GaP, Ru(Ga) defect, 1 out of 27 | MS1 (remark: doubtful: the moment doesn't fit the electron count, so bands are partly filled on this k-mesh) | calculated maximum bandgap in the neighbourhood of the Fermi energy: 0.624 eV | calculated E_gap (HOMO-LUMO): 0.000 eV [experimental value: undoped GaP (F-43m): band gap 2.24 eV (300 K)]
GeP, nanosheet | DFT (PBEsol) | calculated maximum bandgap in the neighbourhood of the Fermi energy: 1.283 eV | calculated E_gap (HOMO-LUMO): 1.283 eV
CdI2-type SiS2 (space group P-3m1), Zn substituting for Si, 1 in 9 | DFT-LDA | calculated maximum bandgap in the neighbourhood of the Fermi energy: 0.897 eV | calculated E_gap (HOMO-LUMO): 0.000 eV
LuBiO3 (space group Cc, no. 9), Sb(Bi) defect (3-fold site), 1 out of 8 | hybrid DFT (HSE06) | calculated maximum bandgap in the neighbourhood of the Fermi energy: 3.890 eV | calculated E_gap (HOMO-LUMO): 3.890 eV
Ga2AlB5N8 (space group Pm, no. 6), Li(i)⁰ defect, periodic cell with 32 atoms | hybrid DFT (HSE06) | calculated maximum bandgap in the neighbourhood of the Fermi energy: 2.653 eV | calculated E_gap (HOMO-LUMO): 1.510 eV | total spin magnetic moment of the cell: 1 μB | highest spin moment of any atom: 0.091 μB
YSc2AlO6 (space group R3, no. 146), V(Al)⁰ defect, periodic cell with 40 atoms | r2SCAN+D3(BJ)-ATM | calculated maximum bandgap in the neighbourhood of the Fermi energy: 4.088 eV | calculated E_gap (HOMO-LUMO): 0.402 eV
MgV2O6 (space group C2/m), neutral Ne interstitial, 54-atom cell | DFT (PBEsol) | calculated maximum bandgap in the neighbourhood of the Fermi energy: 2.534 eV | calculated E_gap (HOMO-LUMO): 2.534 eV
hafnon (HfSiO4), vanadium substituting for Hf, doped with 25% vanadium | hybrid DFT (HSE06) | calculated maximum bandgap in the neighbourhood of the Fermi energy: 3.194 eV | calculated E_gap (HOMO-LUMO): 3.194 eV | total spin magnetic moment of the cell: 1 μB | highest spin moment of any atom: 0.978 μB [experimental value: undoped HfSiO4 (amorphous): band gap 6.0 eV]